Computed values

* amorphous SiO₂ surface with 4.1 OH groups per nm², band of the O-H stretch of OH bonded to Hf and Si (one mode per cell) at the reacting site before the step O-H* + (O)2HfCl2* → (O)3HfCl* + HCl (earlier: HfCl4 binds at O-H and loses Cl as HCl, then the grafted group loses Cl as HCl to another O-H), 1.5 nm² cell: DFT (PBEsol) (remark: not checked against measurements; one small patch, and a learned potential made the glass) infrared intensity (per cell, field normal to the surface) 90 km/mol
* clean Si(111)-2×2 with adatoms, band of the rock of CH3 bonded to Si (mixed with the wag of SiH2 bonded to C and Si; 2 modes per cell) at the reacting site after the step SiH3CH3(g) → SiH2CH3* + H* (at an adatom and the nearest rest atom (bare Si and bare Si)), 1.5 nm² cell: rev-vdW-DF2 (remark: not checked against measurements; the product may have lower forms) infrared intensity (per cell, field normal to the surface) 73 km/mol